DFT results

gaseous Mn(iPr-amd)⁺, sextet, cation of: (N,N'-diisopropylacetamidinato)manganese / ωB97X-D3(BJ) / charge on the Mn atom from Hirshfeld population analysis (HPA): 0.80 e / Hirshfeld charge on the N,N'-diisopropylacetamidinato ligand: 0.20 e / spin population (Hirshfeld) of the manganese atom: 4.70 / Hirshfeld spin population on the N,N'-diisopropylacetamidinato ligand: 0.29
gaseous MnBr⁺, sextet, cation of: manganese monobromide / ωB97X-D3(BJ) / charge on the Mn atom from Hirshfeld population analysis (HPA): 1.01 e / charge on the Br atom from Hirshfeld population analysis (HPA): -0.01 e / spin population (Hirshfeld) of the manganese atom: 4.79 / spin population (Hirshfeld) of the bromine atom: 0.21